Compound, Space group, Case, Theory, Electron affinity [eV]
strontium chromium nitride (Sr₂CrN₃), P1̄, "(001) slab, 12.1-Å-thick slab", DFT (PBEsol), 2.41